Calculated properties

- F_O in a-InGaZnO₄ (cooling rate 3 K/ps), on O site, pre-defect bond distances 1.85 Å to Ga and 2.03/2.07/2.09 Å to Zn: r2SCAN meta-GGA (remark: a learned potential made the glass; not checked against measurements; one site in one model) Fermi level, counted upwards from the conduction band minimum, at which the ion takes two electrons and parts into a neutral O vacancy and a distant ion (charge +1) 1.09 eV